Computed values

Within optB88-vdW, Zn5Cu4Ag(110) [P4/mmm] (film thickness 8.1 Å) (remark: doubtful) is found to have a density of states within about 0.2 eV of the Fermi level of 0.262 states/eV per atom. Ga4Mn5V [P4/mmm] was studied in LDA, where its density of states within about 0.2 eV of the Fermi level equals 0.747 states/eV per atom, its spin polarisation near the Fermi level equals -37.88 % and its largest spin moment on one atom equals 2.341 μB. A 2D sheet of Hf3S2SeTe3 [P31m] (layer count 2) was studied in rVV10, where its density of states within about 0.2 eV of the Fermi level equals 0.218 states/eV per atom. Within r²SCAN, the (110) surface of NbW2Si6 [I4/mmm] (4.5 Å film) is found to have a density of states within about 0.2 eV of the Fermi level of 0.622 states/eV per atom. Within HSE12s, a 2D sheet of NbHf4S10 [C2/m] (1L) is found to have a density of states within about 0.2 eV of the Fermi level of 0.172 states/eV per atom. Within MS1, Sn3In [P-6m2] is found to have a density of states within about 0.2 eV of the Fermi level of 0.460 states/eV per atom and a mean Fermi velocity of 11.23 10⁵ m/s. Within PBEsol, the (10-10) surface of ScIrGa [P-62m] (18.2 Å film) is found to have a density of states within about 0.2 eV of the Fermi level of 0.645 states/eV per atom. Al4Rh3(0001) [R-3m] (film thickness 13.4 Å) was studied in HISS, where its density of states within about 0.2 eV of the Fermi level equals 0.388 states/eV per atom. CuNi4Pt5(110) [P4/mmm] (film thickness 3.8 Å) was studied in LDA, where its density of states within about 0.2 eV of the Fermi level equals 1.820 states/eV per atom, its spin polarisation near the Fermi level equals -45.15 % and its largest spin moment on one atom equals 0.736 μB. Within r²SCAN, a (11-20) slab of IrCuS2 (thickness t ≈ 14 Å (ordered-cell indices), Ru substitution at the outermost Ir sites) is found to have a density of states within about 0.2 eV of the Fermi level of 0.316 states/eV per atom. Pd2Ca2Sr(100) [P4/mbm] (film thickness 15.8 Å) was studied in WC, where its density of states within about 0.2 eV of the Fermi level equals 0.336 states/eV per atom. Within HSE06, a (10-10) slab of Hf6Sb2As (thickness t ≈ 13 Å (ordered-cell indices), Nb substitution at the outermost Hf sites) is found to have a density of states within about 0.2 eV of the Fermi level of 0.560 states/eV per atom.